{"compound": "TS2 for cleavage of the Mo–O bond of the MoO3 model cluster MoO2(OH)-OMoO2OH by HF in water", "system": "3 further explicit waters, etchant at 1 mol/L, a path on which the metal first binds the new group; at this point: Mo-O breaks and H transfer", "method": "ωB97M-V/SMD//B3LYP-D4", "Mo-O Wiberg bond order (bond to the leaving group)": 0.11, "intrinsic atomic orbital charge on the central Mo [e]": 1.95, "intrinsic atomic orbital charge on the leaving O [e]": -0.63}